With PBE+D3(BJ), we obtain for a freestanding sheet of Sb2STe2 (R3m, No. 160) (3-layer-thick film) a cleaving energy of 0.6 J/m².

Calculations on the (101) facet of Li2PdH4 (I4/mmm, No. 139) (film 7.4 angstroms in thickness) with DFT-HSE06 yield a theoretical band gap E_g of 3.0 eV.

Calculations on the (110) surface of TiCoBi (F-43m) (4.2 Å film) with DFT-r2SCAN yield a theoretical minimum vertical band gap of 0.526 eV.

Calculations on the (100) surface of ThCoSi3 (I4mm) (10.3 Å film) with SevenNet-l3i5 (machine-learned potential) yield a surface formation energy of 1.2 J/m².

Calculations on a neutral O vacancy (V_O) (6-fold site) in LaYAl2O6 (R32, No. 155) (40-atom host supercell, chemical potentials taken from the elemental phases) with MACE-MPA-0 (machine-learned potential) yield a defect formation enthalpy ΔH_f of 6.3 eV.

With DFT-PBEsol, we obtain for TiMo2NiGe8 (Pm, No. 6) an atomic volume of 16 Å³/atom.

Calculations on B2NP (P3m1, No. 156) with PET-OMAD-S (machine-learned potential) yield a bulk modulus of 214 GPa.

Calculations on a freestanding sheet of HfPtS4 (P2/m, No. 10) (3-layer-thick film) with r2SCAN+rVV10 (remark: doubtful: the cells may differ in a second way, such as a distortion that only some of them made, so their differences needn't come from the stated change) yield an ionization potential (IP) of 6.3 eV.

With PW91, we obtain for HfZr3 (P6_3/mmc, No. 194) (remark: doubtful: it includes the strain energy of another functional's geometry) a formation energy per atom of 0.0 eV per atom.

With DFT-PBEsol, we obtain for MgCd4SSe4 (Imm2, No. 44) a formation energy per atom of -0.7 eV per atom.

Calculations on InGaAlAs3 (P3m1, No. 156) with DFT-r2SCAN yield an atomic volume of 25 Å³/atom.

Calculations on a freestanding sheet of V2F3Br3 with rVV10 yield a largest atomic spin magnetic moment of 1.926 μB.

With DFT (LDA), we obtain for a slab cut parallel to the (110) plane of BSb (boron antimonide) (thickness: approx. 8 Å) a theoretical minimum vertical band gap of 1.030 eV.

Calculations on a neutral As antisite on the In site (As_In) in wurtzite indium arsenide (P6_3mc, No. 186) (periodic cell with 36 atoms) with DFT-PBEsol (remark: doubtful) yield a net μ_spin per cell of 0.248 μB and a largest atomic spin magnetic moment of 0.019 μB.

With revPBE, we obtain for Al2NP (R-3m, No. 166) a D(E) averaged from about 0.4 eV below to about 0.4 eV above E_F of 0.196 states/eV per atom.

With revPBE+D3(BJ), we obtain for β-silicon nitride a theoretical band gap E_g of 4.3 eV. In experiments on Si3N4 (amorphous), the band gap is 5.0 eV (approximate value).